crystal & space group & case & method & remark & ideal shear strength (first peak of the true stress) [GPa] \\
\hline
Ru & Fm$\bar{3}$m, #225 & fully relaxed (111)[$\bar{1}$$\bar{1}$2] shear deformation & DFT (PBEsol) & the same calculation in r2SCAN missed its lab check; in r2SCAN an instability sets in before the peak & 33.9 \\